DFT results

r2SCAN+rVV10 gives indium-doped wurtzite Zn₀.₆₇Mg₀.₃₃O (4.17% of the cation sites) with 2.08% compensating cation vacancies (cell and ions relaxed to zero stress, single Zn₂₉Mg₁₆In₂O₄₈ SQS cell) an effective coordination number of O of 3.9 and a mean bond length of O of 1.973 Å.